| Crystal | Space group | System | Functional | Remark | Formation enthalpy [eV per atom] | experiment |
|---|---|---|---|---|---|---|
| GeC₅Si₂ | No. 8 | - | r2SCAN | - | 0.22 | - |
| Al3P3N8 | R-3m | - | PET-OMAD-S (machine-learned potential) | - | -0.82 | - |
| SiC | P63/mmc | - | r2SCAN | doubtful: it includes the strain energy of another functional's geometry | 0.50 | SiC (cubic, beta, F-43m): formation enthalpy = -65.3 kJ/mol (298.15 K) |
| CoNi5O8 | F-43m | - | PBE+U | - | -1.12 | - |
| In₂NAs | No. 156 | - | SevenNet-l3i5 (machine-learned potential) | - | 0.12 | - |
| LiYCu4 | F-43m | - | PBEsol | - | -0.19 | - |
| MoTiTe4 | P-6m2 | - | r2SCAN | doubtful: it includes the strain energy of another functional's geometry | -0.49 | - |
| Ti₂PtNiSi₄ (titanium platinum nickel silicide) | No. 6 | - | PET-OMat-S (machine-learned potential) | - | -0.51 | - |
| Li₂TaNbO₆ (lithium tantalum niobium oxide) | No. 225 | - | SevenNet-l3i5 (machine-learned potential) | - | -2.44 | - |
| ScYAlN₃ (scandium yttrium aluminum nitride) | No. 156 | - | MACE-MPA-0+D3(BJ) (machine-learned potential) | - | -1.65 | - |
| In₄Al₂N₃Sb₃ | No. 8 | - | PBE | - | -0.03 | - |
| SnGeBi₂Te₅ | No. 1 | P1 site ordering, fraction of unlike pairs = 56% | SCAN | doubtful: it includes the strain energy of another functional's geometry | -0.10 | - |
| Sn₄PtTe₁₀ (tin platinum telluride) | No. 164 | - | LDA | doubtful: it includes the strain energy of another functional's geometry | -0.17 | - |
| Fe2CoPt | Cmmm | - | PBEsol | - | -0.06 | - |
| Ti₃WGe₃Si₅ | No. 3 | - | PBEsol | doubtful: it includes the strain energy of another functional's geometry | -0.50 | - |
| Zn₂Hg₂SeTe₃ | No. 8 | - | PET-OMAD-S (machine-learned potential) | - | -0.27 | - |